DFT results

HSE06-D3(BJ) on r²SCAN+rVV10 geometries predicts that a bilayer of α-In2Se3-type In2S3 (fourfold side up) on α-In2Se3-type In2S3 (fourfold side down) midway between AbBcA BaCcB and AbBcA CbAaC stacking (at 4 GPa vertical pressure, sites listed from the bottom up, capitals for anions) (remark: not checked against measurements; a layer's own planes slip at some shifts, so it may keep its form only by symmetry; sensitive to the layer spacing, which this method didn't relax) has an energy (enthalpy) relative to AbBcA BaCcB stacking of 73.89 meV per unit cell.